Computed values

According to r²SCAN+rVV10, P21/c ZrO2 co-doped with 6.25% Sc on the cation sublattice and 3.12% H on the anion sublattice (zero pressure, one Zr30Sc2O62H2 SQS) (remark: not checked against measurements) has an average high-frequency dielectric constant ε∞ of 4.86.